When Co$_{2}$Mn$_{2}$Y (I4/mmm) is calculated with GGA-PBEsol (remark: not the ground state), the mean atomic volume is 14.3 Å³ per atom.